First-principles data

compound	space group	system	theory	remark	vacuum work function [eV]	expt.
Ni2In3	-	(0001) film, about 10 Å thick, with Al for the outermost In	LDA	-	4.53	-
CuSnO2	P4mm	sheet, 2 layers	LDA+U	doubtful	5.29	-
hexagonal BiCu intermetallic	P6₃/mmc	(11-20) facet, 8.8 Å thick layer	WC	-	4.17	-
tetragonal iron boride (FeB)	I4₁/amd	(110) facet, 6.2 Å thick layer	PBEsol	-	5.27	FeB (Pnma): work function = 3.6 eV